{"compound": "Ce₃Ti₂N₆", "space_group": "No. 139", "method": "r2SCAN meta-GGA", "basal-plane hole effective mass [mₑ]": 14}
{"compound": "Cs₃AlO₃", "space_group": "No. 14", "method": "r2SCAN meta-GGA", "effective mass of holes at 4° to the c-axis [mₑ]": 5.3, "hole effective mass at 4° from the normal to the bc plane [mₑ]": 35}
{"compound": "La₃CoO₆", "space_group": "No. 36", "method": "r²SCAN+U", "hole mass parallel to the c-axis [mₑ]": 5.3, "effective hole mass parallel to b [mₑ]": 8.8, "effective mass of holes in the a direction [mₑ]": 27}
{"compound": "Tl₂CaPaTe₄", "space_group": "No. 10", "method": "r²SCAN+rVV10", "effective hole mass parallel to b [mₑ]": 0.19}
{"compound": "Sn₂P₂Se₆", "space_group": "No. 7", "method": "r²SCAN+rVV10", "hole effective mass mh* at 16° from the (001) normal [mₑ]": 0.48, "effective hole mass parallel to b [mₑ]": 0.93, "mh at 16° to [100] [mₑ]": 2.9}
{"compound": "RbAgPdCl₆", "space_group": "No. 149", "method": "r²SCAN+rVV10", "basal-plane hole effective mass [mₑ]": 19, "hole mass parallel to the c-axis [mₑ]": 24}
{"compound": "RbCrH₂F₆", "space_group": "No. 15", "method": "r²SCAN+U+rVV10", "hole mass parallel to the c-axis [mₑ]": 6.2}
{"compound": "K₃ScSi₂O₇", "space_group": "No. 194", "method": "r2SCAN meta-GGA", "basal-plane hole effective mass [mₑ]": 1.3}
{"compound": "NbVIr₂Sn₂", "space_group": "No. 6", "method": "r2SCAN meta-GGA", "mh at 6° to [100] [mₑ]": 0.84, "hole effective mass mh* at 6° from the (001) normal [mₑ]": 0.92, "effective hole mass parallel to b [mₑ]": 0.97}
{"compound": "KFeInH6", "space_group": "P312", "method": "r2SCAN meta-GGA", "basal-plane hole effective mass [mₑ]": 8.1}
{"compound": "KMgVBr6", "space_group": "C2/c", "method": "r²SCAN+U+rVV10", "effective hole mass parallel to b [mₑ]": 8.8, "hole effective mass mh* at 11° from the (001) normal [mₑ]": 9.2, "mh at 11° to [100] [mₑ]": 13}
{"compound": "BaSrS2", "space_group": "R3m", "method": "r²SCAN+rVV10", "basal-plane hole effective mass [mₑ]": 1.3, "hole mass parallel to the c-axis [mₑ]": 0.32}
{"compound": "C₂₀H₂₄N₂O₁₀", "space_group": "No. 2", "method": "r²SCAN+rVV10", "effective mass of holes in the a direction [mₑ]": 0.83, "effective hole mass parallel to b [mₑ]": 12}
{"compound": "Sr3LaMn2Ti2O12", "space_group": "R-3m", "method": "r²SCAN+U", "basal-plane hole effective mass [mₑ]": 1.2, "hole mass parallel to the c-axis [mₑ]": 1.2}
{"compound": "CaEu(OH)2Br2", "space_group": "P3m1", "method": "r2SCAN meta-GGA", "basal-plane hole effective mass [mₑ]": 13}
{"compound": "C₄H₄Br₂O₂", "space_group": "No. 61", "method": "r²SCAN+rVV10", "effective mass of holes in the a direction [mₑ]": 4.7, "effective hole mass parallel to b [mₑ]": 4.9, "hole mass parallel to the c-axis [mₑ]": 8.2}
{"compound": "K₂ScF₅", "space_group": "No. 12", "method": "r2SCAN meta-GGA", "effective mass of holes at 3° to the c-axis [mₑ]": 24, "effective hole mass parallel to b [mₑ]": 34, "hole effective mass at 3° from the normal to the bc plane [mₑ]": 39}
{"compound": "V3O2F6", "space_group": "P-1", "method": "r²SCAN+U", "effective mass of holes in a direction inclined at 7° to [11̄0] [mₑ]": 4.6, "effective mass of holes in a direction inclined at 7° to [110] [mₑ]": 9.0, "hole effective mass mh* at 8° from the (001) normal [mₑ]": 22}
{"compound": "BaZn2Hf2O7", "space_group": "I4/mmm", "method": "r2SCAN meta-GGA", "basal-plane hole effective mass [mₑ]": 0.87, "hole mass parallel to the c-axis [mₑ]": 20}
{"compound": "MgCoCr₄O₈", "space_group": "No. 119", "method": "r²SCAN+U", "basal-plane hole effective mass [mₑ]": 10, "hole mass parallel to the c-axis [mₑ]": 6.4}
{"compound": "Cd₃PtO₂(BO₃)₂", "space_group": "No. 12", "method": "r2SCAN meta-GGA", "effective hole mass parallel to b [mₑ]": 1.6, "hole mass parallel to the c-axis [mₑ]": 3.4, "mh* normal to the bc plane [mₑ]": 27}
{"compound": "LaYSb₂O₈", "space_group": "No. 82", "method": "r2SCAN meta-GGA", "basal-plane hole effective mass [mₑ]": 5.5, "hole mass parallel to the c-axis [mₑ]": 5.7}
{"compound": "Ra2CeS4", "space_group": "Pbam", "method": "r²SCAN+rVV10", "effective hole mass parallel to b [mₑ]": 2.3, "hole mass parallel to the c-axis [mₑ]": 3.1, "effective mass of holes in the a direction [mₑ]": 4.5}
{"compound": "CaGa₂As₂", "space_group": "No. 166", "method": "r2SCAN meta-GGA", "basal-plane hole effective mass [mₑ]": 0.35, "hole mass parallel to the c-axis [mₑ]": 0.044}